Calculated properties

formula	space group	method	logarithmic mean energy of the phonons that couple [meV]	product of λ and the phonons' mean square energy [meV²]
ThBN	Cmcm	PBEsol	34.0	711